| Formula | Space group | System | Theory | Isotropic ¹³C hyperfine coupling constant [MHz] | b(¹³C) (where A∥ = a + 2b) [MHz] | Voronoi spin population of the atom [electrons] | Local s-channel spin population (PAW-sphere projection) [electrons] | Integrated p spin density inside the atomic PAW sphere [electrons] |
|---|---|---|---|---|---|---|---|---|
| 4H-SiC | P63mc | Pt_i center, 4H polytype, charge +1, spin 1/2, about C1 symmetry, nucleus: C with 4 Si at 1.80 to 1.90 Å, 2.84 Å from the atom with the most spin | HSE06 | 22.0 | 5.04 | 0.045 | 0.004 | 0.026 |
| cubic diamond (C) | - | Ni_C center, charge -2, spin 1, about C3v symmetry, nucleus: C with 4 C at 1.48 to 1.55 Å, 2.63 Å from the atom with the most spin, mean of 3 alike | HSE06 | -6.09 | 0.68 | -0.004 | -0.002 | -0.006 |